Y2Co2RhPb (space group C2/m) by DFT (PBEsol) => average volume per atom 17.8 Å^3/atom
InGaBSb3 (space group Imm2, #44) by LAK => electronic density of states near the Fermi level (within about 0.2 eV) 0.024 states/eV per atom
VNi (space group P21/m, #11) by SevenNet-l3i5 (machine-learned potential) => formation energy per atom -0.17 eV atom⁻¹
WMoRuPt (space group Pmmm, #47), in the unit cell of NbMoRuPt by DFT (r2SCAN) => electronic density of states near the Fermi level (within about 0.2 eV) 0.540 states/eV per atom, average Fermi velocity 5.935 10⁵ m/s, directionally averaged bare plasma frequency 6.180 eV, ρ × λ (directional average) 8.750 10⁻¹⁶ Ω m²
In2Al3AsBi4 (space group R3m, #160) by MACE-MPA-0 (machine-learned potential) (remark: without LO-TO splitting) => highest optical phonon frequency at Γ 249 cm⁻¹
ordered Ta0.5Nb0.5Au5 (space group C2/m, #12) by OFR2 => average volume per atom 17.3 Å^3/atom
ordered KTe0.5Se1.5 (space group Cc, #9), in the unit cell of K2TeS3 by DFT (PBEsol) (remark: without LO-TO splitting) => highest optical phonon frequency at Γ 222 cm⁻¹
HgCd3S2Te2 (space group P3m1) by WC => average volume per atom 29.0 Å^3/atom